crystal  symmetry  case  functional  remark  result
InAgS$_2$  R$\bar{3}$m  -  r2SCAN + SOC  The undoped crystal's own electrons and holes change the coefficient by 10 μV/K or more up to 10¹⁹ per cm³ at 600 K and up to 10²⁰ at 900 K, and the second set's often at heavier doping and lower temperature too. Those values, of which some even have their sign reversed, hang on the gap, and on giving electrons and holes the same relaxation time. r2SCAN usually makes a gap too narrow. HSE06 gives these bands a gap of 0.90 eV  Seebeck coefficient S of the undoped material at 300 K -42 uV/K; Seebeck coefficient S of the undoped material at 600 K -17 uV/K; Seebeck coefficient S of the undoped material at 900 K -8 uV/K
Ag2SnSe3  Imm2  electrons  r2SCAN + SOC  The undoped crystal's own electrons and holes change the coefficient by 10 μV/K or more up to 10¹⁹ per cm³ at 300 K, up to 10²⁰ at 600 K and up to 10²⁰ at 900 K, and the second set's often at heavier doping and lower temperature too. Those values hang on the overlap, and on giving electrons and holes the same relaxation time. r2SCAN can close a real gap  maximum power factor divided by relaxation time at 300 K 6.0 ×10¹⁰ W/(m K² s); maximum power factor divided by relaxation time at 600 K 18 ×10¹⁰ W/(m K² s); maximum power factor divided by relaxation time at 900 K 27 ×10¹⁰ W/(m K² s)